Q: What does r2SCAN and r2SCAN+rVV10 give for tetragonal AgCuInGaTe₄ (I4̄, #82)?
A: The static dielectric constant is 13.0.

Task: estimate the DFT (r2SCAN) result for orthorhombic Pr₄O₄(PO₄)Cl (Pmn2₁, #31).
Answer: static dielectric constant 17.3